[r²SCAN] Zr2NiPdCu2In2 in P-4m2, (001) surface, ending in half a plane of PdCu over ZrIn: work function = 4.2 eV
[HSE] Zr0.242Sn0.758Se2 in P-3m1, randomly substituted solid solution: calculated band gap with spin-orbit coupling = 0.93 eV
[r²SCAN] La2Fe2O7 in Fd-3m, (111) surface, ending in 3 O over LaFe3: work function = 4.5 eV
[r²SCAN] cubic Sc2O3, complex of a Sc vacancy defect and Zr substituting for Sc (remark: the host may rearrange around Zr_Sc–v_Sc(+1)): metastable transition level above valence band (+1/0) = 1.04 eV
[r2SCAN with HSE06 band edges] beta-Sr2SiO4 in P21/c, Li on Sr's site, site 4e at 0.31 0.16 0.08, in the growth that favours it most (remark: further charges may be stable): formation energy with Fermi level in mid gap = -0.29 eV
[HSE] Ag2ZnIn2S5 in Cm, Zn vacancy (remark: further charges may be stable): transition level above valence band (-1/-2) = 0.76 eV, transition level below conduction band (-1/-2) = 0.49 eV
[r2SCAN+U] BaV3O8 in P21/m: energy above hull = 0.0 meV/atom, density = 4.29 g/cm³
[r²SCAN] NdMgGa (10-10) surface in P-62m, outermost layer Ga, subsurface Nd and, on the other side, outermost layer Mg, subsurface NdMgGa: mean surface energy = 1.26 J/m², mean tensile surface stress averaged over directions = 0.7 N/m